Q: What does DFT-r2SCAN give for a Ga atom (bonded to 5 O; 2.81 Å from the defect) at interstitial H (charge -1; as a hydroxyl; nearest metals Zn at 2.5 Å, Ga at 2.5 Å, Ga at 2.6 Å, Ga at 2.8 Å and Ga at 3.2 Å) in amorphous In-Ga-Zn oxide (In:Ga:Zn = 2:3:1) (remark: such values missed their lab check; a learned potential made the glass; metals trap two of the electrons, and in HSE06 such forms are almost never as stable as charge +1)?
A: The quadrupole coupling C_Q of ⁷¹Ga is -12.3 MHz and the field-gradient asymmetry η is 0.53.

Q: What does harmonic transition-state theory on RPBE//rev-vdW-DF2 give for the reaction CO* → C* + O* on Ru/Si-terminated CsCl-type RuSi(110) (remark: a much lower path may exist)?
A: The log10 of the forward rate constant in s⁻¹ (200 °C) is -22.9, the log10 of the forward rate constant in s⁻¹ (300 °C) is -16.8, the log10 of the forward rate constant in s⁻¹ (400 °C) is -12.5, the log10 of the backward rate constant in s⁻¹ (300 °C, per site at unit coverages) is -1.0 and the log10 of the reaction probability per collision from the gas (300 °C) is -20.8.

Task: estimate the DFT (LDA) result for a 3-layer stack of H-MoTe2 in AbA CaC AcA stacking (site order: bottom to top, uppercase = anion) (remark: not checked against measurements).
Answer: valence band maximum relative to the vacuum above -4.986 eV and conduction band minimum relative to the vacuum above -4.173 eV

Q: What does r²SCAN ΔSCF on HSE06 geometries give for an O atom (bonded to 2 Si at 1.64 Å with an angle of 133°; 2.3 Å from the defect's centre; 0.4 Å into the amorphous SiO2 from the interface) at a regular Si-Si bond (charge 0; 1.4 Å into the Si0.75Ge0.25 from the interface) in a stack of Si0.75Ge0.25(001)/SiO2 heterostructure with the Si0.75Ge0.25 epitaxially strained to Si (remark: atoms' shifts narrowly missed their lab check; one small model of the interface; the alloy is an ordered stand-in; atoms move off their sites)?
A: The core-level O 1s binding-energy shift (relative to the mean line inside the amorphous SiO2 without the defect) is -0.95 eV.

Task: estimate the RPBE//rev-vdW-DF2 result for the reaction MoF4* → MoF3* + F* on Mo/Si-terminated tetragonal MoSi2(110) (remark: this method puts whole depositions too far uphill).
Answer: reaction energy (each species adsorbed separately) 0.00 eV

Task: estimate the DD-PBE0 on HSE06 geometries result for a Fe_Sn center in rutile tin(IV) oxide (#136) (charge -1, spin 5/2, about D2h symmetry, nucleus: Sn with 6 O at 2.03 to 2.08 Å, 3.69 Å from the atom with the most spin, mean of 8 alike) (remark: the isotropic part lacks core polarization).
Answer: isotropic ¹¹⁹Sn hyperfine coupling a -11.5 MHz and axial ¹¹⁹Sn hyperfine coupling b (A∥ = a + 2b) -1.21 MHz

Q: What does r²SCAN ΔSCF on HSE06 geometries give for a Hf atom (bonded to 7 O at 1.98 to 2.21 Å; 5.9 Å into the amorphous HfO2 from the interface) in a stack of HfO2 film on the In-terminated InAs(001) substrate (remark: atoms' shifts narrowly missed their lab check; one small model of the interface; the frozen core made Hf's shifts 21% too large in test molecules)?
A: The core-level Hf 4f binding-energy shift (relative to the mean line inside the amorphous HfO2) is 0.02 eV.

Task: estimate the ωB97X-D3(BJ) result for gaseous HfF4 (name: hafnium tetrafluoride).
Answer: Hirshfeld charge on the Hf atom 1.07 e and Hirshfeld charge on each F atom -0.27 e

Q: What does r²SCAN+rVV10 give for Mo(110) with Pt in a quarter of its top layer (remark: the added element's arrangement is assumed)?
A: The work function is 4.71 eV.

Task: estimate the harmonic transition-state theory on rev-vdW-DF2 result for Al(CH2CHCH2)(C2H5)(ads) → Al(C2H5)(ads) + CH2CHCH2(ads) on mixed-terminated (Al/Co) CoAl(110) (remark: this method missed its lab check on barriers).
Answer: log10 of the forward rate constant in s⁻¹ (200 °C) 11.3, log10 of the forward rate constant in s⁻¹ (300 °C) 11.6, log10 of the forward rate constant in s⁻¹ (400 °C) 11.8 and log10 of the backward rate constant in s⁻¹ (300 °C, per site at unit coverages) 8.7

Task: estimate the PBEsol on r²SCAN geometries result for Cu diffusion by exchange with a vacancy in MoC (molybdenum monocarbide) (#187) (replacing carbon, with a carbon-site vacancy as its partner) (remark: not checked against measurements; activation energies built on it missed their lab check).
Answer: migration barrier (within the (001) plane) 1.84 eV, upper bound on the migration barrier (in all three dimensions) 4.67 eV and top of the highest hop in which the guest moves (above the lowest guest-vacancy pair) 0.62 eV

Q: What does DFT-r2SCAN give for the Σ51 (551)[1-10] symmetric tilt grain boundary in fcc Ir (remark: this method missed its lab check)?
A: The grain boundary energy is 1.482 J/m² and the excess volume per area is 0.29 Å.

Q: What does DFT-r2SCAN give for V_O in a-In-Ga-Zn-O (In:Ga:Zn = 2:1:3) (N = 162 atoms, sample 7, EF − E_CBM = 0, with respect to ½O2) (remark: a learned potential made the glass; not checked against measurements)?
A: The lowest formation energy plus long-range migration barrier (charge +2) is 3.30 eV.

Q: What does rev-vdW-DF2 give for the fragmentation of surface-bound Ru(CO)2 into surface-bound Ru(CO) and CO on the (0001) face of ruthenium initially covered by 7.9 CO/nm² (1.02 nm² surface supercell) (remark: this method puts whole depositions too far uphill; an adsorbed state may be short-lived)?
A: The reaction energy (each species adsorbed separately) is 0.05 eV.

Q: What does RPBE//rev-vdW-DF2 give for C2H5* → CH3* + CH2* on Si-terminated CoSi2(111) (remark: not checked against measurements)?
A: The reaction energy (each species adsorbed separately) is 0.28 eV.

Q: What does HSE06-D3(BJ)//r²SCAN+rVV10 give for the reaction nPrCOOH → C4H7O2* + H* (by O-H scission, opening one of the surface's Si-O bonds; nPrCOOH = butanoic acid) on amorphous SiO2 with 4.1 OH per nm² (1.45 nm² cell) (remark: r2SCAN+rVV10 missed its lab check on barriers; one patch of a glass that a learned potential made; the slab has a lower form)?
A: The activation barrier (from the adsorbed state) is 1.26 eV and the transition-state energy (relative to the separated reactants) is -0.10 eV.